With r2SCAN+rVV10 on rescaled r2SCAN geometries, we obtain for interstitial N in Rh (Fm-3m) (under 1 bar each of NH3 and H2, if no compound forms) (remark: the same calculation in r2SCAN missed its lab check on heats of solution) a log10 of the nitrogen solubility (atoms per host atom) at 100 °C of -30.1, a log10 of the nitrogen solubility (atoms per host atom) at 400 °C of -16.1 and a log10 of the nitrogen solubility (atoms per host atom) at 800 °C of -9.4. Calculations on N trapped at a vacancy in cubic tungsten (Im-3m) (equilibrated vacancies, P_N2 = 1 bar, provided no compound phase forms) with r2SCAN (remark: not checked against measurements) yield a log10 of the nitrogen solubility (atoms per host atom) at 100 °C of -36.8, a log10 of the nitrogen solubility (atoms per host atom) at 400 °C of -22.1 and a log10 of the nitrogen solubility (atoms per host atom) at 800 °C of -15.2. With PBEsol on rescaled r2SCAN geometries, we obtain for a N interstitial in cubic AlOs (Pm-3m) (P_NH3 = P_H2 = 1 bar, solid solution only, compounds not considered) (remark: not checked against measurements) a log10 of the nitrogen solubility (atoms per host atom) at 100 °C of -23.5, a log10 of the nitrogen solubility (atoms per host atom) at 400 °C of -12.4 and a log10 of the nitrogen solubility (atoms per host atom) at 800 °C of -7.1. With RPBE on rescaled r2SCAN geometries, we obtain for a N interstitial in orthorhombic titanium disilicide (Fddd) (1 bar N2 atmosphere, in the absence of compound formation) (remark: not checked against measurements) a log10 of the nitrogen solubility (atoms per host atom) at 100 °C of -18.9, a log10 of the nitrogen solubility (atoms per host atom) at 400 °C of -12.6 and a log10 of the nitrogen solubility (atoms per host atom) at 800 °C of -9.6. Calculations on a N interstitial in hexagonal palladium silicide (P-62m) (1 bar N2 atmosphere, in the absence of compound formation) with r2SCAN+rVV10 on rescaled r2SCAN geometries (remark: not checked against measurements) yield a log10 of the nitrogen solubility (atoms per host atom) at 100 °C of -29.6, a log10 of the nitrogen solubility (atoms per host atom) at 400 °C of -18.4 and a log10 of the nitrogen solubility (atoms per host atom) at 800 °C of -13.1. With PBEsol on rescaled r2SCAN geometries, we obtain for N trapped at a vacancy in cubic copper (Fm-3m) (equilibrated vacancies, P_N2 = 1 bar, provided no compound phase forms) (remark: not checked against measurements) a log10 of the nitrogen solubility (atoms per host atom) at 100 °C of -40.5, a log10 of the nitrogen solubility (atoms per host atom) at 400 °C of -24.0 and a log10 of the nitrogen solubility (atoms per host atom) at 800 °C of -16.3. With r2SCAN+rVV10 on rescaled r2SCAN geometries, we obtain for N trapped at a vacancy in cubic iridium (Fm-3m) (vacancies in thermal equilibrium, NH3 and H2 partial pressures of 1 bar each, neglecting compound formation) (remark: not checked against measurements) a log10 of the nitrogen solubility (atoms per host atom) at 100 °C of -57.9, a log10 of the nitrogen solubility (atoms per host atom) at 400 °C of -31.1 and a log10 of the nitrogen solubility (atoms per host atom) at 800 °C of -18.5. Calculations on interstitial N in CuAl2 (I4/mcm) (under 1 bar each of NH3 and H2, if no compound forms) with r2SCAN (remark: not checked against measurements; beyond the dilute limit, so only a formal value) yield a log10 of the nitrogen solubility (atoms per host atom) at 100 °C of 11.4, a log10 of the nitrogen solubility (atoms per host atom) at 400 °C of 6.6 and a log10 of the nitrogen solubility (atoms per host atom) at 800 °C of 4.6. Calculations on a N interstitial in cubic aluminum (Fm-3m) (1 bar N2 atmosphere, in the absence of compound formation) with RPBE on rescaled r2SCAN geometries (remark: the same calculation in r2SCAN missed its lab check on heats of solution) yield a log10 of the nitrogen solubility (atoms per host atom) at 800 °C of -2.7. With r2SCAN on rescaled RPBE geometries, we obtain for a N interstitial in cubic iron (Im-3m) (FM, p(NH3) = p(H2) = 1 bar, compound formation neglected) (remark: the same calculation in RPBE missed its lab check on heats of solution; this functional tends to overestimate metals' moments) a log10 of the nitrogen solubility (atoms per host atom) at 100 °C of -3.0. Calculations on a N interstitial in cubic ruthenium aluminide (Pm-3m) (1 bar N2 atmosphere, in the absence of compound formation) with r2SCAN+rVV10 on rescaled r2SCAN geometries (remark: not checked against measurements) yield a log10 of the nitrogen solubility (atoms per host atom) at 100 °C of -8.9, a log10 of the nitrogen solubility (atoms per host atom) at 400 °C of -6.9 and a log10 of the nitrogen solubility (atoms per host atom) at 800 °C of -5.9. With r2SCAN, we obtain for interstitial N in Zr (P63/mmc) (under 1 bar each of NH3 and H2, if no compound forms) (remark: this method missed its lab check on heats of solution; beyond the dilute limit, so only a formal value) a log10 of the nitrogen solubility (atoms per host atom) at 100 °C of 48.5, a log10 of the nitrogen solubility (atoms per host atom) at 400 °C of 27.5 and a log10 of the nitrogen solubility (atoms per host atom) at 800 °C of 17.9.